First-principles data

Q: What does LDA give for Cd3SnTe4 (space group I-42m)?
A: The lowest optical phonon at the zone centre (negative if imaginary) is 22.49 cm⁻¹.

Q: What does r²SCAN give for Sn3SbO4F3 (space group R3)?
A: The calculated smallest direct gap is 3.369 eV.